Computed values

Crystal; Symmetry; System; Functional; Remark; Result
aqueous cleavage of the Si-H bond of Si(OSiH3)2(SiH3)-H (a cluster model of silicon's native oxide) by F⁻; -; 3 additional explicit water molecules, 1 M etchant, associative mechanism; ωB97M-V/SMD//B3LYP-D4; this method missed its lab check; "ΔE‡_elec(gas) contribution to ΔG‡ (25 °C) -57.8 kJ/mol; contribution of implicit solvation to the free energy of activation at 25 °C 68.0 kJ/mol; zero-point vibrational energy (ZPVE) contribution to the Gibbs energy of activation at 25 °C -3.3 kJ/mol; thermal contribution to the activation enthalpy (excluding zero-point energy) at 25 °C -4.3 kJ/mol; contribution of the entropy of activation to ΔG‡ at 25 °C (−TΔS‡) 68.7 kJ/mol"
the reaction Ir(cyclo[C(CH2)CHCHCHCH])* → Ir* + cyclo[C(CH2)CHCHCHCH]* on Ir(111); -; -; RPBE//rev-vdW-DF2; this method puts whole depositions too far uphill; reaction energy at infinite separation of the adsorbed species 0.63 eV
amorphous indium gallium zinc oxide with an atomic ratio of In:Ga:Zn = 1:3:6; -; "Ga atom (with a share of the trapped electrons; neighbours O at 1.86, 1.89 and 1.97 Å; nearest metal Ga at 2.58 Å; 1.31 Å from the defect) at an O vacancy (charge 0; the missing O was bonded to 2 Ga and 1 Zn; nearest metals Ga at 1.3 Å, Ga at 1.3 Å, Zn at 3.0 Å, Zn at 3.0 Å and Zn at 3.5 Å)"; HSE06 ΔSCF on r2SCAN geometries; "not checked against measurements; a learned potential made the glass; includes a lasting rearrangement of the glass"; ΔBE(Ga 2p) relative to the Ga mean in the defect-free film -0.54 eV
bare (110)-oriented molybdenum surface; -; "Hf atom (in C10H9ClHf; bonded to 10 C and Cl, and to 3 Mo of the surface) of reacted HfCp2Cl2 (split into C10H9ClHf (on Mo), H (on Mo) and Cl (on Mo)), at a coverage of 0.89/nm²"; RPBE ΔSCF on r2SCAN+rVV10 geometries; "its lab check passed, but had no case like this; its calibration, in a metal, may not carry over; other products may be lower; less sure for a transition metal in a compound"; EB(Hf 4f7/2) (EF = 0, calibrated to one experimental line) 15.41 eV
α-quartz SiO2; -; boron replacing silicon adjacent to aluminum replacing silicon, charge -1, spin 1/2, about C1 symmetry, nucleus: B with 4 O at 1.43 to 1.53 Å, part of the defect, 1.53 Å from the atom with the most spin; HSE06; "HSE06, which gave the structure, may spread the hole too far; in a test radical the isotropic part was over 25% off the all-electron value"; "¹¹B isotropic HFCC -16.4 MHz; axial part b of the boron-11 hyperfine tensor (where A∥ = a + 2b) 3.24 MHz"
aqueous oxidation of the Ge-Ge bond of GeH2(GeH3)-GeH3 (a cluster model of germanium) by H2O2 with NH3; -; 3 extra waters included explicitly, relative to the preassociated etchant at 1 M, single-step oxidation path; r2SCAN-D4/SMD//B3LYP-D4; "this method missed its lab check; ωB97M-V's barriers for Ge and SiGe are far above those from measured etch rates"; "Gibbs free energy barrier at 25 °C (largest rise from the reactants or any preceding minimum) 103.5 kJ/mol; log10 of the pseudo-first-order Eyring rate constant per bond in s⁻¹ at 25 °C and 1 mol/L preassociated etchant -5.3"
the gas-phase oxidative addition Ru(CO)3 + NH3 → RuH(NH2)(CO)3; -; -; ωB97X-D3(BJ); -; "distance in the product between the formerly bonded N and H atoms 3.07 Å; MBO(N···H) for the cleaved bond in the product 0.00; length of the new ruthenium–nitrogen bond in the reaction product 1.96 Å; MBO(Ru–N) for the new bond in the product 0.94; length of the new ruthenium–hydrogen bond in the reaction product 1.57 Å; MBO(Ru–H) for the new bond in the product 0.90"
amorphous form of In2O3; -; "O atom (neighbours In at 2.13 Å (which has 6 O), In at 2.15 Å (5 O), In at 2.18 Å (6 O), In at 2.43 Å (5 O); 3.04 Å from the defect) at an O vacancy (charge +2; the missing O was bonded to 3 In; nearest metals In at 2.1 Å, In at 2.5 Å, In at 3.3 Å, In at 3.4 Å and In at 3.5 Å)"; r2SCAN with a full core hole; "such values missed their lab check; a learned potential made the glass; includes a lasting rearrangement of the glass"; "oxygen K-edge absorption threshold shift ΔE relative to the same atom in the absence of the defect -0.58 eV; centre-of-gravity shift of the O K-edge absorption spectrum with respect to the same atom in the defect-free cell -0.01 eV"
gas-phase reaction TiCp2H2 → TiCp2H + H; -; -; ωB97M(2)//PBE0-D3(BJ); not checked against measurements; bond dissociation enthalpy, ΔH_298 232.7 kJ/mol
•N≡Ga3 center near the SiO2 interface with polar GaN surfaces; -; 0.9 Å into the GaN from interface 2, the N face, (000-1), of GaN against SiO2, total charge 0, reaction: N• + H2 → N-H + H; LC-ωPBE + transition-state theory with a kT/h prefactor; "one path at one site in one model; a higher saddle may be missing; not checked against measurements"; "decadic logarithm of the forward rate constant in 1/s, corrected for zero-point energy, at 125 °C -2.0; decadic logarithm of the forward rate constant in 1/s, corrected for zero-point energy, at 400 °C 4.3; log10 of the reverse-reaction rate per second with zero-point vibrational energy correction, 125 °C -8.9; log10 of the reverse-reaction rate per second with zero-point vibrational energy correction, 400 °C 0.3"
Si; -; interstitial hydrogen adjacent to a platinum substitutional, charge 0, spin 1/2, about Cs symmetry, nucleus: Pt with 1 H at 1.62 Å and 4 Si at 2.37 to 2.38 Å, part of the defect and with the most spin; r2SCAN on HSE06 geometries; "transition-metal guests' couplings missed their lab check; much of the isotropic part may be the PAW potential's error; the orbital term is left out, and may be large; in a test radical the isotropic part was over 25% off the all-electron value"; isotropic ¹⁹⁵Pt hyperfine coupling constant A_iso -305 MHz
gas-phase reaction TiCl3(OMe) → TiHCl3 + HCHO; -; -; r2SCAN-D4//PBE0-D3(BJ); "not checked against measurements; the saddle lies below the separated products"; one-step enthalpic barrier at 298 K 271.2 kJ/mol
clean NiSi(010) surface (indexed in Pnma with b as the shortest axis); -; C atom (bonded to H, O and 2 C) of intact adsorbed iPrOH, at a coverage of 0.89/nm²; r2SCAN ΔSCF on r2SCAN+rVV10 geometries; "its lab check passed, but had no case like this; the thin slab distorts; the surface is metastable, as it has a lower form"; EB(C 1s) (EF = 0, calibrated to one experimental line) 287.16 eV
monoclinic (P21/c) ZrO2 with Nd on 6.25% of the cation sites and compensating vacancies on 1.56% of the O sites; -; clamped to the polar phase's (111) plane at 0% biaxial strain, in its own lowest orientation, one quasi-random Zr30Nd2O63 cell; r2SCAN+rVV10; -; "effective coordination number around Nd 6.2; average bond length lav of Nd 2.327 Å; effective coordination number around Zr 6.5; average bond length lav of Zr 2.129 Å; effective coordination number around O 3.3; average bond length lav of O 2.130 Å"
polar orthorhombic (Pca21) HfO2 with Al on 6.25% of the cation sites and compensating vacancies on 1.56% of the O sites; -; (001) film at -2% biaxial strain, one quasi-random Hf30Al2O63 cell, uniform polarization reversal with oxygen crossing the cation planes, through Pbcm; r2SCAN+rVV10; "this method missed its lab check; real films switch at far lower fields"; "intrinsic coercive field from the maximum slope of the switching path, forward 18.0 MV/cm; intrinsic coercive field from the maximum slope of the switching path, backward 14.4 MV/cm"
the aqueous cleavage of the Si-N bond of Si(CH3)(NH2)2-NHSiH3 (a cluster model of SiCN) by HF; -; 3 further explicit waters, etchant at 1 mol/L, associative path; r2SCAN-D4/SMD//B3LYP-D4; "this method missed its lab check; probably overstates the barrier, as another protonated group would leave first; ωB97M-V's Si-N barriers are far below those from measured etch rates"; "ΔG‡ at 25 °C (maximum rise in G from the reactants or any prior on- or off-path minimum) 67.3 kJ/mol; log10 of the pseudo-first-order Eyring rate constant per bond in s⁻¹ at 25 °C and 1 mol/L etchant 1.0"
isolated V⁰–Lu⁰ atom pair; -; lowest-energy state found, separate α and β spatial orbitals; scalar-relativistic r2SCAN; -; "⟨S^2⟩ at 0.3 Å separation 0.00; ⟨S^2⟩ at 0.35 Å separation 0.00; ⟨S^2⟩ at 0.4 Å separation 0.00; ⟨S^2⟩ at 0.45 Å separation 0.00; ⟨S^2⟩ at 0.5 Å separation 0.00; ⟨S^2⟩ at 0.6 Å separation 0.00"
Y on the Hf sublattice at the 180° domain boundary on (100) in polar orthorhombic Hf0.5Zr0.5O2 (Pca2_1, No. 29); -; with the tetragonal pattern reversed and the polar layers in register, cations ordered in planes that alternate along c, charge -1, defect at (0, 0, 0) of the non-polar parent's cell, one defect per 51 Å² of wall; HSE06 on r2SCAN+rVV10 geometries; "not checked against measurements; uncorrected for its images' field, which can attract the wall"; "binding energy of the defect to the domain wall, positive for attraction 0.111 eV; absolute domain-to-domain energy difference of the defect 0.007 eV"
CaCdGe; P-62m, No. 189; structure optimized with r2SCAN; r2SCAN; its Fermi surface is small, so slight doping could change this greatly; "a-axis ρ₀λ figure of merit in the constant-mean-free-path approximation 339 ×10⁻¹⁶ Ω m²; resistivity–mean free path product for transport along c, constant-λ approximation 223 ×10⁻¹⁶ Ω m²; ρλ (constant λ, from direction-averaged σ) 289 ×10⁻¹⁶ Ω m²"
amorphous indium gallium zinc oxide with an atomic ratio of In:Ga:Zn = 5:1:3; -; "In atom (bonded to 6 O; 2.52 Å from the defect) at interstitial H (charge +1; as a hydroxyl; nearest metals Zn at 2.2 Å, Ga at 2.4 Å, In at 2.5 Å, In at 2.8 Å and In at 2.9 Å)"; HSE06 on r2SCAN geometries; "such values missed their lab check, which had only other elements; a learned potential made the glass"; ¹¹⁵In NQCC (C_Q) -147 MHz
bare Cu(111) facet; -; reaction SiMe3(NMe2) → SiMe3* + NMe2* (dissociative adsorption), periodic surface cell, 0.88 nm²; r2SCAN+rVV10; not checked against measurements; "pre-reaction adsorption energy, negative when bound -0.93 eV; overall reaction energy, from the separated reactants to the product -0.45 eV"
one Cs atom on free-standing monolayer 1H-MoS2 with O in place of one S of the upper face; -; -; r2SCAN+rVV10; not checked against measurements; "penetration barrier from above, relative to the landing site 13.55 eV; bottom-to-top penetration barrier (Eb) from the as-landed adsorbed state 13.04 eV"
otherwise H-covered Ge(110); -; band of the symmetric P-H stretch of PH2 bonded to Ge (one mode per cell) at the reacting site after the step PH3(g) → PH2* + H* (at two bonded surface atoms (bare Ge and bare Ge)), 1.4 nm² cell; r2SCAN+rVV10; the product may have lower forms; "harmonic frequency 2371 1/cm; anharmonic vibrational frequency in the Morse approximation 2280 1/cm; harmonic wavenumber after deuteration (H → D) 1701 1/cm"
wurtzite BeO; P6_3mc, No. 186; phosphorus replacing oxygen, BTE-RTA, T = 300 K, q = -1, n_def = 1e20 cm⁻³, carrier-phonon scattering not included; r2SCAN + T-matrix and Boltzmann transport; "this method missed its lab check on dopants that give free carriers; the defect's scattering is probably a little low; the change in the bonds probably reaches beyond the atoms calculated"; "vibrational frequency below which modes carry 50% of the phonon heat flux 7.7 THz; phonon MFP at 50% thermal conductivity accumulation 57 nm"
H-atom loss on electron ionization of gaseous SiHClI (products: SiClI⁺ + H + 2 e⁻); -; -; B2GP-PLYP-D3(BJ)//ωB97X-D3(BJ); not checked against measurements; thermochemical threshold at 0 K 11.02 eV
the gas-phase ion-pair formation e⁻ + BiOCl → BiO⁺ + Cl⁻ + e⁻; -; -; ωB97M-V//ωB97X-D3(BJ); not checked against measurements; thermochemical threshold at 0 K 7.52 eV
amorphous In-Ga-Zn oxide (In:Ga:Zn = 3:2:1); -; "O atom (neighbours Ga at 1.85 Å (which has 3 O), In at 2.10 Å (5 O), In at 2.14 Å (5 O); 2.1 Å from the defect) at an O vacancy (charge +1; the missing O was bonded to 3 In and 1 Ga; nearest metals Ga at 1.5 Å, In at 1.9 Å, In at 2.3 Å, In at 2.9 Å and Ga at 3.7 Å)"; LAK on r2SCAN geometries; "a learned potential made the glass; this form is never the stable one in HSE06"; "Ns↑ − Ns↓ in the atom's PAW sphere 0.006 electrons; np↑ − np↓ within the atomic PAW sphere 0.056 electrons"
phenol adsorbed on fluorinated α-Al2O3(0001), with 15.3 bridging F per nm²; -; not dissociated, surface concentration 0.73E14 cm-2; r2SCAN+rVV10; not checked against measurements; binding energy to the surface (negative if bound) -0.47 eV
m-HfO2; -; sulfur replacing oxygen, charge +3, spin 1/2, on the O site with 3 Hf at a mean 2.08 Å, about C1 symmetry, nucleus: Hf with 6 O at 2.01 to 2.29 Å and 1 S at 2.49 Å, 2.49 Å from the atom with the most spin; HSE06; this charge is never the stable one; "N↑ − N↓ in the atom's Voronoi cell -0.001 electrons; integrated d spin density inside the atomic PAW sphere -0.002 electrons"
hcp Co; P6_3/mmc, No. 194; lattice vacancy adjacent to a tantalum substitutional, in the energetically most favorable arrangement on its migration route; RPBE; "a rival form or path lies close; this method missed its lab check"; trace of the relaxation volume tensor 2.2 Å³
gaseous C2H7Si2 (SMILES [CH]1[SiH2]C[SiH2]1); -; -; ωB97M-V//ωB97X-D3(BJ); not checked against measurements; first adiabatic ionization energy (cation relaxes to a rearranged structure) 6.43 eV
a free-standing (001) film of 2 cation layers cut from monoclinic (P21/c) Hf0.5Zr0.5O2; -; Hf and Zr in alternate planes, in-plane lattice relaxed, with areas as cut, bare; PBEsol on r2SCAN+rVV10 geometries; "not checked against measurements; the film left that phase as it relaxed, and what it became depends on the search"; "surface excess energy per unit area relative to the parent crystal, averaged over both sides 0.797 J m⁻²; ΔE vs. bulk monoclinic (P21/c) 662.1 meV per cation; vacuum-level difference ΔE_vac between the two sides (absolute value) 0.00 eV"